Calculated properties

When the etch step (*Si)GeBr3 + H(g) → *Si• + GeHBr3(g) (H• breaking the last Ge-Si back bond, from the Ge side) on Si(111) capped by a monolayer of H, one on each topmost Si (1.15 nm² supercell) is calculated with HSE06-D3(BJ)//r2SCAN+rVV10 with a ωB97M-V cluster correction (remark: not checked against measurements), the adsorption energy before reaction (negative if bound) is 0.05 eV and the reaction energy (from the separated reactants to the separated products) is -0.29 eV.
When the reaction SiHCl3(g) → SiHCl2* + Cl* (dissociative adsorption) at two neighbouring rebonded atoms at a step's foot (bare Ge and bare Ge) on otherwise hydrogen-terminated Si(001) 2x1 surface with rebonded SB-type steps (4.73 nm² supercell) is calculated with RPBE//r2SCAN+rVV10 (remark: not checked against measurements), the adsorption energy before reaction (negative if bound) is 0.25 eV and the reaction energy (from the separated reactants to the product) is -1.10 eV.